Calculated properties

Within DFT-HSE06, the (010) orthorhombic Y<sub>2</sub>ScN<sub>3</sub> surface (space group Immm, No. 71) (film thickness 7.1 Å) is found to have a valence band maximum below the vacuum level of 3.71 eV.

Within HSE06@PBE, the (10-10) hexagonal ZnTe surface (space group P6<sub>3</sub>mc, No. 186) (film thickness 7.4 Å) is found to have a valence band maximum below the vacuum level of 5.68 eV. Experimentally, ZnTe (phase not stated) has an ionisation energy of 5.76 eV (photothreshold).

Within r2SCAN+rVV10, the (010) monoclinic Mg<sub>2</sub>C<sub>3</sub> surface (space group C2/m, No. 12) (film thickness 14.0 Å) is found to have a valence band maximum below the vacuum level of 4.31 eV.

Within DFT-PBEsol, a (110) film of BaPdTe (about 11 Å thick (on the ordered crystal's own axes), with Sr for the outermost Ba) is found to have a valence band maximum below the vacuum level of 3.74 eV.

the (11-20) rhombohedral LiSnBr<sub>3</sub> surface (space group R3c, No. 161) (film thickness 7.2 Å) was studied in DFT-PBEsol, where its valence band maximum below the vacuum level equals 6.20 eV.

Within DFT-HSE06, a two-dimensional (2D) nanosheet of PdSnSe<sub>4</sub> is found to have a valence band maximum below the vacuum level of 6.17 eV.

The (100) surface of Cd2ZnTe3 (space group C2) (13.5 Å film) was studied in DFT-PBEsol, where its valence band maximum below the vacuum level equals 5.23 eV.

A sheet of Hf2VS4Se2 (space group C2/m) (2 layers) was studied in HSE06+D3(BJ), where its valence band maximum below the vacuum level equals 6.22 eV.